Simulation summary

Tl2Sr2US6 in C2/m was studied in r2SCAN+rVV10 shifted to the HSE06 gap, where its n (E ∥ a, λ = 589 nm) equals 2.50, its real part of the refractive index for E ∥ b at 589 nm equals 2.68 and its index of refraction at 589 nm for light polarized perpendicular to the ab-plane equals 2.68.

Within r2SCAN+rVV10 shifted to the HSE06 gap, LiTlY2Cl8 in P2/m is found to have a n (λ = 589 nm, E at 37° to a) of 1.79, a real part of the refractive index for E ∥ b at 589 nm of 1.86 and a refractive index at 589 nm at 42° to the c axis of 1.87.

Co3Mn3Ti2O16 in Cm was studied in r2SCAN+U shifted to the HSE06 gap, where its refractive index at 589 nm at 22° to the c axis equals 2.71, its real part of the refractive index for E ∥ b at 589 nm equals 2.93 and its n (λ = 589 nm, E at 23° to a) equals 2.95.

Na2Ra2UO2S4 in P-1 was studied in r2SCAN shifted to the HSE06 gap, where its n (λ = 589 nm, E at 24° to a) equals 2.08, its refractive index at 589 nm at 41° to the c axis equals 2.30 and its refractive index at 589 nm in a direction 52° from the b axis equals 2.38.

KCuFe2Cl8 in P-3 was studied in r2SCAN+U+rVV10 shifted to the HSE06 gap, where its n(E ⊥ c) at 589 nm equals 3.47 and its n (E ∥ c, λ = 589 nm) equals 2.75.

Within r2SCAN+U+rVV10 shifted to the HSE06 gap, CoH10As4O16 in P-1 is found to have a refractive index at 589 nm at 43° to the c axis of 1.64, a refractive index at 589 nm in a direction 28° from the b axis of 1.69 and a n (λ = 589 nm, E at 33° to a) of 1.71.

CaHfSiO5 in C2/c was studied in r2SCAN shifted to the HSE06 gap, where its 589 nm index of refraction with vibration direction approximately normal to (100) equals 1.78, its real part of the refractive index for E ∥ b at 589 nm equals 1.81 and its refractive index at 589 nm at 8° to the c axis equals 1.83.

Within r2SCAN+rVV10 shifted to the HSE06 gap, KAgAuBr6 in P1 is found to have a refractive index at 589 nm in a direction 48° from the b axis of 1.77, a n (λ = 589 nm, E at 52° to a) of 2.33 and a refractive index at 589 nm at 33° to the c axis of 2.88.